an isolated pair of neutral Zr and Ta atoms, lowest electronic state found, relative to the separate atoms / scalar-relativistic r2SCAN (remark: not checked against measurements) / interatomic potential energy U(r) at r = 0.8 Å: 589.6 eV / interatomic potential energy U(r) at r = 0.9 Å: 356.0 eV / interatomic potential energy U(r) at r = 1 Å: 216.5 eV
isolated F⁰–Cu⁰ atom pair, lowest electronic state found, relative to the separate atoms / scalar-relativistic CCSD(T) (remark: not checked against measurements) / interatomic potential energy U(r) at r = 0.15 Å: 8901.4 eV / interatomic potential energy U(r) at r = 0.2 Å: 5043.8 eV / interatomic potential energy U(r) at r = 0.25 Å: 3157.1 eV / interatomic potential energy U(r) at r = 0.3 Å: 2129.3 eV / interatomic potential energy U(r) at r = 0.35 Å: 1450.3 eV / interatomic potential energy U(r) at r = 0.4 Å: 988.9 eV
isolated Sn⁰–Hg⁰ atom pair, lowest electronic state found, relative to the separate atoms / scalar-relativistic LDA (remark: not checked against measurements) / interatomic potential energy U(r) at r = 0.4 Å: 8657.7 eV / interatomic potential energy U(r) at r = 0.45 Å: 6044.0 eV / interatomic potential energy U(r) at r = 0.5 Å: 4369.5 eV / interatomic potential energy U(r) at r = 0.6 Å: 2451.0 eV / interatomic potential energy U(r) at r = 0.7 Å: 1416.5 eV / interatomic potential energy U(r) at r = 0.8 Å: 842.3 eV
an isolated pair of neutral K and Tc atoms, lowest electronic state found, relative to the separate atoms / scalar-relativistic ωB97M-V (remark: not checked against measurements) / interatomic potential energy U(r) at r = 2 Å: 1.815 eV / interatomic potential energy U(r) at r = 2.2 Å: 0.822 eV / interatomic potential energy U(r) at r = 2.4 Å: 0.058 eV / interatomic potential energy U(r) at r = 2.6 Å: -0.426 eV
an isolated pair of neutral Ga and Ba atoms, lowest electronic state found, relative to the separate atoms / scalar-relativistic CCSD(T) (remark: not checked against measurements) / interatomic potential energy U(r) at r = 0.9 Å: 302.5 eV / interatomic potential energy U(r) at r = 1 Å: 192.5 eV / interatomic potential energy U(r) at r = 1.1 Å: 127.4 eV / interatomic potential energy U(r) at r = 1.2 Å: 86.60 eV / interatomic potential energy U(r) at r = 1.3 Å: 59.75 eV / interatomic potential energy U(r) at r = 1.4 Å: 41.52 eV
isolated Ga⁰–Ge⁰ atom pair, lowest electronic state found, relative to the separate atoms / scalar-relativistic PBE0 (remark: not checked against measurements) / interatomic potential energy U(r) at r = 0.25 Å: 10104.4 eV / interatomic potential energy U(r) at r = 0.3 Å: 6667.8 eV / interatomic potential energy U(r) at r = 0.35 Å: 4401.8 eV / interatomic potential energy U(r) at r = 0.4 Å: 3004.7 eV / interatomic potential energy U(r) at r = 0.45 Å: 2138.5 eV / interatomic potential energy U(r) at r = 0.5 Å: 1564.7 eV
isolated Ti⁰–Rb⁰ atom pair, lowest electronic state found, relative to the separate atoms / scalar-relativistic Hartree-Fock (remark: not checked against measurements) / interatomic potential energy U(r) at r = 0.25 Å: 8680.8 eV / interatomic potential energy U(r) at r = 0.3 Å: 5704.0 eV / interatomic potential energy U(r) at r = 0.35 Å: 3974.0 eV / interatomic potential energy U(r) at r = 0.4 Å: 2726.5 eV / interatomic potential energy U(r) at r = 0.45 Å: 1925.2 eV / interatomic potential energy U(r) at r = 0.5 Å: 1407.0 eV
an isolated pair of neutral Se and W atoms, lowest electronic state found, relative to the separate atoms / scalar-relativistic CCSD(T) (remark: not checked against measurements; lacks spin-orbit coupling, which matters here) / interatomic potential energy U(r) at r = 1 Å: 194.2 eV / interatomic potential energy U(r) at r = 1.1 Å: 123.5 eV / interatomic potential energy U(r) at r = 1.2 Å: 79.76 eV / interatomic potential energy U(r) at r = 1.3 Å: 50.64 eV / interatomic potential energy U(r) at r = 1.4 Å: 30.73 eV / interatomic potential energy U(r) at r = 1.5 Å: 17.66 eV
isolated Cu⁰–Bi⁰ atom pair, lowest electronic state found, relative to the separate atoms / scalar-relativistic PBE0 (remark: not checked against measurements) / interatomic potential energy U(r) at r = 0.35 Å: 8419.2 eV / interatomic potential energy U(r) at r = 0.4 Å: 5790.0 eV / interatomic potential energy U(r) at r = 0.45 Å: 4102.4 eV / interatomic potential energy U(r) at r = 0.5 Å: 2944.6 eV / interatomic potential energy U(r) at r = 0.6 Å: 1553.8 eV / interatomic potential energy U(r) at r = 0.7 Å: 872.1 eV
isolated Rh⁰–Ba⁰ atom pair, lowest electronic state found, relative to the separate atoms / scalar-relativistic Hartree-Fock (remark: not checked against measurements) / interatomic potential energy U(r) at r = 1.4 Å: 42.37 eV / interatomic potential energy U(r) at r = 1.5 Å: 26.34 eV / interatomic potential energy U(r) at r = 1.6 Å: 16.17 eV / interatomic potential energy U(r) at r = 1.8 Å: 5.886 eV / interatomic potential energy U(r) at r = 2 Å: 2.269 eV / interatomic potential energy U(r) at r = 2.2 Å: 1.229 eV
an isolated pair of neutral Rh and Bi atoms, lowest electronic state found, relative to the separate atoms / scalar-relativistic CCSD(T) (remark: not checked against measurements) / interatomic potential energy U(r) at r = 1 Å: 319.6 eV / interatomic potential energy U(r) at r = 1.1 Å: 207.5 eV
isolated As⁰–Au⁰ atom pair, lowest electronic state found, relative to the separate atoms / scalar-relativistic ωB97M-V (remark: not checked against measurements) / interatomic potential energy U(r) at r = 1.4 Å: 31.37 eV / interatomic potential energy U(r) at r = 1.5 Å: 18.80 eV / interatomic potential energy U(r) at r = 1.6 Å: 10.74 eV / interatomic potential energy U(r) at r = 1.8 Å: 2.318 eV / interatomic potential energy U(r) at r = 2 Å: -0.947 eV / interatomic potential energy U(r) at r = 2.2 Å: -1.998 eV